Calculated properties

Within DFT (r2SCAN), AuCu3-type YTl3 (space group Pm-3m) is found to have a density of 11.01 g/cm³, an energy above competing phases of -22 meV/atom, a cohesive energy of 2.89 eV/atom and a states at Fermi level of 0.49 per eV per atom.
Within r²SCAN+U, Zn2CoTeO6 (space group C2/c) is found to have a density of 5.97 g/cm³ and an energy above competing phases of -17 meV/atom.
a Co5Al3(001) slab (space group Cmmm) was studied in DFT-PBEsol, where its surface energy equals 2.39 J/m2.
Nb5N6 (space group P63/mcm) was studied in revTPSS, where its net magnetic moment equals 0.00 μB/atom.
Within HSEsol, In15RhTe8S16 (space group Cm) is found to have a volume of 30.9 Å³/atom.
Ga2BiP (space group I-42d) was studied in r²SCAN+rVV10, where its elongation of the equilibrium shape equals 1.04, its flatness of the equilibrium shape equals 1, its share of the equilibrium shape on its main form of face equals 51 %, its mean surface energy of the equilibrium shape equals 0.721 J/m², its formation energy of a 5 nm particle equals -0.057 eV per atom and its sphericity of the equilibrium shape equals 0.95.
Within hybrid DFT (HSE06), Ba7MnNb4V4O24 (space group C2) is found to have a density of 6.27 g/cm³ and an energy above competing phases of 39 meV/atom.
LaSbS3 (space group P2_12_12_1) was studied in DFT (r2SCAN), where its bulk modulus equals 39 GPa.
Within DFT (r2SCAN), LaCoGe (space group P4/nmm) is found to have a density of 7.08 g/cm³, a cohesive energy of 4.78 eV/atom and a states at Fermi level of 0.435 per eV per atom.
Ni5Si2 (space group Cccm) was studied in DFT (r2SCAN), where its shear modulus equals 62 GPa and its Young's modulus equals 171 GPa.
Within r²SCAN+rVV10, Y2Si3O3N4 (space group P-42_1m) is found to have a volume of 11.7 Å³/atom.
Rb16K7CuRh8Cl48 (space group Cm) was studied in DFT-PBEsol, where its bulk modulus equals 9 GPa.